According to r2SCAN, intermetallic Pt2Al3 in P-3m1 has an imaginary part of the interband dielectric function at 0.5 eV of 16, an imaginary part of the interband dielectric function at 0.75 eV of 9.4, an imaginary part of the interband dielectric function at 1 eV of 12, an imaginary part of the interband dielectric function at 1.25 eV of 13, an imaginary part of the interband dielectric function at 1.5 eV of 11 and an imaginary part of the interband dielectric function at 2 eV of 9.2.
At the r2SCAN level, intermetallic La5RhIn2 in Pbam shows an imaginary part of the interband dielectric function at 3 eV of 9.6 and an imaginary part of the interband dielectric function at 5 eV of 6.0.
At the r2SCAN level, intermetallic Ni3Pt in C2/m shows an imaginary part of the interband dielectric function at 3 eV of 12 and an imaginary part of the interband dielectric function at 5 eV of 5.3.
At the r2SCAN level, Nb2Pt9Zn in P4/mmm shows an imaginary part of the interband dielectric function at 0.5 eV of 24, an imaginary part of the interband dielectric function at 0.75 eV of 37, an imaginary part of the interband dielectric function at 1 eV of 48, an imaginary part of the interband dielectric function at 1.25 eV of 40, an imaginary part of the interband dielectric function at 1.5 eV of 37 and an imaginary part of the interband dielectric function at 2 eV of 36.
At the r2SCAN level, zirconium cobalt hydride (Zr2CoH5) in P4/ncc shows an imaginary part of the interband dielectric function at 0.5 eV of 40, an imaginary part of the interband dielectric function at 0.75 eV of 30, an imaginary part of the interband dielectric function at 1 eV of 23, an imaginary part of the interband dielectric function at 1.25 eV of 21, an imaginary part of the interband dielectric function at 1.5 eV of 19 and an imaginary part of the interband dielectric function at 2 eV of 18.
According to r2SCAN, Cu2Au8Sn in C2/m has an imaginary part of the interband dielectric function at 3 eV of 8.6 and an imaginary part of the interband dielectric function at 5 eV of 5.3.
At the r2SCAN level, Ni2IrSn4 in R-3m shows an imaginary part of the interband dielectric function at 0.5 eV of 37, an imaginary part of the interband dielectric function at 0.75 eV of 42, an imaginary part of the interband dielectric function at 1 eV of 20, an imaginary part of the interband dielectric function at 1.25 eV of 18, an imaginary part of the interband dielectric function at 1.5 eV of 17 and an imaginary part of the interband dielectric function at 2 eV of 18.
At the r2SCAN level, intermetallic LaPt3Au9 in C2/m shows an imaginary part of the interband dielectric function at 0.5 eV of 49, an imaginary part of the interband dielectric function at 0.75 eV of 44, an imaginary part of the interband dielectric function at 1 eV of 35, an imaginary part of the interband dielectric function at 1.25 eV of 29, an imaginary part of the interband dielectric function at 1.5 eV of 25 and an imaginary part of the interband dielectric function at 2 eV of 21.
According to r2SCAN, intermetallic ScAu6Zn5 in Cmmm has an imaginary part of the interband dielectric function at 0.5 eV of 100, an imaginary part of the interband dielectric function at 0.75 eV of 60, an imaginary part of the interband dielectric function at 1 eV of 57, an imaginary part of the interband dielectric function at 1.25 eV of 46, an imaginary part of the interband dielectric function at 1.5 eV of 35 and an imaginary part of the interband dielectric function at 2 eV of 21.
At the r2SCAN level, intermetallic Sr2AuIn7 in P-4m2 shows an imaginary part of the interband dielectric function at 3 eV of 13 and an imaginary part of the interband dielectric function at 5 eV of 3.8.
At the r2SCAN level, gadolinium cobalt carbide (GdCoC) in P4_2/mmc shows an imaginary part of the interband dielectric function at 0.5 eV of 29, an imaginary part of the interband dielectric function at 0.75 eV of 19, an imaginary part of the interband dielectric function at 1 eV of 17, an imaginary part of the interband dielectric function at 1.25 eV of 19, an imaginary part of the interband dielectric function at 1.5 eV of 18 and an imaginary part of the interband dielectric function at 2 eV of 17.
According to r2SCAN, strontium tin germanide (Sr2SnGe) in P2_1/m has an imaginary part of the interband dielectric function at 3 eV of 14 and an imaginary part of the interband dielectric function at 5 eV of 5.3.
At the r2SCAN level, intermetallic Sc3Zr2Cu3 in Immm shows an imaginary part of the interband dielectric function at 3 eV of 12 and an imaginary part of the interband dielectric function at 5 eV of 7.9.
At the r2SCAN level, intermetallic TaV5Mo6 in Immm shows an imaginary part of the interband dielectric function at 3 eV of 23 and an imaginary part of the interband dielectric function at 5 eV of 17.
According to r2SCAN, scandium niobium carbide (Sc2NbC2) in R-3m has an imaginary part of the interband dielectric function at 0.5 eV of 20, an imaginary part of the interband dielectric function at 0.75 eV of 13, an imaginary part of the interband dielectric function at 1 eV of 12, an imaginary part of the interband dielectric function at 1.25 eV of 24, an imaginary part of the interband dielectric function at 1.5 eV of 25 and an imaginary part of the interband dielectric function at 2 eV of 11.
At the r2SCAN level, scandium iron platinum carbide (Sc2FePtC) in P4/mmm shows an imaginary part of the interband dielectric function at 0.5 eV of 33, an imaginary part of the interband dielectric function at 0.75 eV of 29, an imaginary part of the interband dielectric function at 1 eV of 31, an imaginary part of the interband dielectric function at 1.25 eV of 20, an imaginary part of the interband dielectric function at 1.5 eV of 15 and an imaginary part of the interband dielectric function at 2 eV of 14.